At the a mean-field microkinetic model on RPBE//rev-vdW-DF2 (worse than guessing on published processes) level, thermal ALD of RuAl on Al-terminated RuAl(100) from Ru(EtCp)2, then Al(CH3)3, then H2 (doses: 10 Pa for 2 s then 100 Pa for 10 s then 100 Pa for 10 s, with 5 s purges) (remark: this model missed its lab check; depends on steps whose barriers are unknown; the model has no sink for the precursor's carbon, so any that stays limits growth; no growth of RuAl; that may be false, as this functional puts deposition too far uphill; the co-reactant alone keeps depositing its own metal; not yet steady) shows a net Al growth per cycle (400 °C) of 0.12 atoms/nm² and a net Ru growth per cycle (400 °C) of 0.00 atoms/nm².
At the a mean-field microkinetic model on RPBE//rev-vdW-DF2 (worse than guessing on published processes) level, thermal ALD of RhAl on Al/Rh-terminated RhAl(110) from Rh(CH2CHCH2)(CO)2, then AlCl3, then H2 (doses: 10 Pa for 2 s then 100 Pa for 10 s then 100 Pa for 10 s, with 5 s purges) (remark: this model missed its lab check; the model has no sink for the precursor's carbon, so any that stays limits growth; self-limited growth, off the film's composition) shows a net Al growth per cycle (300 °C) of 1.4 atoms/nm², a net Rh growth per cycle (300 °C) of 4.9 atoms/nm², a net Al growth per cycle (400 °C) of 0.29 atoms/nm² and a net Rh growth per cycle (400 °C) of 6.1 atoms/nm².
According to a mean-field microkinetic model on optB88-vdW//rev-vdW-DF2 (worse than guessing on published processes), thermal ALD of Al3Sc on Al/Sc-terminated Al3Sc(111) from ScCp2Cl, then Al(CH3CH(CH2)CH3)3 (doses: 10 Pa for 2 s then 100 Pa for 10 s, with 5 s purges) (remark: this model missed its lab check; the model has no sink for the precursor's carbon, so any that stays limits growth; the cycles deposit an excess of the co-reactant's metal, with solid C favoured; the co-reactant alone keeps depositing its own metal) has a net Al growth per cycle (300 °C) of 26000 atoms/nm² and a net Sc growth per cycle (300 °C) of 0.035 atoms/nm².
According to a mean-field microkinetic model on optB88-vdW//rev-vdW-DF2 (worse than guessing on published processes), thermal-mode ALD of Al3Ti, step 1 Ti(C6H6)2, step 2 AlI3, step 3 H2, on the Al-terminated Al3Ti(110) growth surface (doses: 10 Pa for 2 s then 100 Pa for 10 s then 100 Pa for 10 s, with 5 s purges) (remark: this model missed its lab check; the model has no sink for the precursor's carbon, so any that stays limits growth; etching, with solid C favoured; that may be false, as this functional puts deposition too far uphill; the amount may depend on the film's assumed reach) has a net Al growth per cycle (400 °C) of -11 atoms/nm² and a net Ti growth per cycle (400 °C) of -3.8 atoms/nm².
According to a mean-field microkinetic model on RPBE//rev-vdW-DF2 (worse than guessing on published processes), thermal ALD of IrAl on Al/Ir-terminated IrAl(110) from Ir(Me-amd)(CO)2, then Al(CH3)3, then H2 (doses: 10 Pa for 2 s then 100 Pa for 10 s then 100 Pa for 10 s, with 5 s purges, Me-amd: N,N'-dimethylacetamidinate) (remark: this model missed its lab check; growth from the precursor alone may be false; the precursor already loosens a ligand as it lands; the model has no sink for the precursor's carbon, so any that stays limits growth; no growth of IrAl, with solid C favoured; that may be false, as this functional puts deposition too far uphill; not yet steady) has a net Al growth per cycle (100 °C) of 0.00 atoms/nm² and a net Ir growth per cycle (100 °C) of 0.023 atoms/nm².
At the a mean-field microkinetic model on optB88-vdW//rev-vdW-DF2 (worse than guessing on published processes) level, thermal ALD of TiAl on Al-terminated γ-TiAl(110) from TiCpCl3, then AlCl3, then H2 (doses: 10 Pa for 2 s then 100 Pa for 10 s then 100 Pa for 10 s, with 5 s purges) (remark: this model missed its lab check; the model has no sink for the precursor's carbon, so any that stays limits growth; saturation is unsure, as dense layers rebuild the surface; no growth of TiAl, with solid TiCl2 favoured; that may be false, as this functional puts deposition too far uphill; not yet steady) shows a net Al growth per cycle (100 °C) of 0.00 atoms/nm² and a net Ti growth per cycle (100 °C) of -0.010 atoms/nm².
At the a mean-field microkinetic model on rev-vdW-DF2 (worse than guessing on published processes) level, thermal AB-cycle ALD of CoAl (A = Co2(CO)8, B = AlH(CH3)2) on Al/Co-terminated CoAl(110) (doses: 10 Pa for 2 s then 100 Pa for 10 s, with 5 s purges) (remark: this model missed its lab check; growth from the precursor alone may be false; the model has no sink for the precursor's carbon, so any that stays limits growth; by-products leave only because the model's crowding weakens their binding; unlimited, CVD-like growth from an endless supply of gas, off the film's composition, with solid C favoured; the co-reactant alone keeps depositing its own metal) shows a net Al growth per cycle (300 °C) of 37 atoms/nm², a net Co growth per cycle (300 °C) of 3.2 atoms/nm², a net Al growth per cycle (400 °C) of 690 atoms/nm² and a net Co growth per cycle (400 °C) of 0.38 atoms/nm².
At the a mean-field microkinetic model on RPBE//rev-vdW-DF2 (worse than guessing on published processes) level, thermal ALD of CuAl2 on Al-terminated θ-CuAl2(001) from Cu(acac)2, then Al(CH3)3, then H2 (doses: 10 Pa for 2 s then 100 Pa for 10 s then 100 Pa for 10 s, with 5 s purges, acac: acetylacetonate) (remark: this model missed its lab check; the precursor already loosens a ligand as it lands; the model has no sink for the precursor's carbon, so any that stays limits growth; saturation is unsure, as dense layers rebuild the surface; no growth of CuAl2, with solid Al2O3 favoured; that may be false, as this functional puts deposition too far uphill; the co-reactant alone keeps depositing its own metal) shows a net Al growth per cycle (300 °C) of 0.00 atoms/nm² and a net Cu growth per cycle (300 °C) of 0.00 atoms/nm².